Simulation summary

* CaSnS2 (P4/mmm): PET-MAD-S 1.6 (machine-learned potential) shear modulus (Hill average) 30.07 GPa, Young's modulus (Hill average) 76.90 GPa, elastic constant C11 98.41 GPa, elastic constant C12 52.26 GPa, elastic constant C13 23.15 GPa, elastic constant C33 126.7 GPa
* Cs$_2$GeCl$_4$Br$_2$ (I4/mmm): PET-MAD-S 1.6 (machine-learned potential) shear modulus (Hill average) 7.02 GPa, Young's modulus (Hill average) 17.62 GPa, elastic constant C11 23.56 GPa, elastic constant C12 5.71 GPa, elastic constant C13 8.65 GPa, elastic constant C33 16.04 GPa
* TaNb$_3$CN$_3$ (P3m1): SevenNet-0 (machine-learned potential) shear modulus (Hill average) 25.69 GPa, Young's modulus (Hill average) 74.16 GPa, elastic constant C11 251.7 GPa, elastic constant C12 179.5 GPa, elastic constant C13 202.9 GPa, elastic constant C33 333.6 GPa
* Tl$_3$BiS$_4$ (I4/mmm): PET-MAD-S 1.6 (machine-learned potential) shear modulus (Hill average) 17.34 GPa, Young's modulus (Hill average) 46.42 GPa, elastic constant C11 89.61 GPa, elastic constant C12 47.01 GPa, elastic constant C13 25.43 GPa, elastic constant C33 67.06 GPa
* Mo$_2$Ga$_2$C (P6$_3$/mmc): PET-OMAD-S (machine-learned potential) shear modulus (Hill average) 40.50 GPa, Young's modulus (Hill average) 110.5 GPa, elastic constant C11 179.9 GPa, elastic constant C12 74.39 GPa, elastic constant C13 117.8 GPa, elastic constant C33 323.0 GPa
* LaYCu$_2$O$_4$ (P$\bar{3}$m1): DFT-PBEsol shear modulus (Hill average) 28.65 GPa, Young's modulus (Hill average) 79.52 GPa, elastic constant C11 170.0 GPa, elastic constant C12 73.31 GPa, elastic constant C13 88.77 GPa
* In$_3$Tl$_3$AlAs$_7$ (R3m): MACE-MPA-0 (machine-learned potential) shear modulus (Hill average) 16.17 GPa, Young's modulus (Hill average) 43.73 GPa, elastic constant C11 77.71 GPa, elastic constant C12 38.85 GPa, elastic constant C13 32.73 GPa, elastic constant C33 79.47 GPa
* HgInSbSe (R3m): PET-OMAD-S (machine-learned potential) shear modulus (Hill average) 16.96 GPa, Young's modulus (Hill average) 45.12 GPa, elastic constant C11 69.68 GPa, elastic constant C12 30.34 GPa, elastic constant C13 29.18 GPa, elastic constant C33 82.15 GPa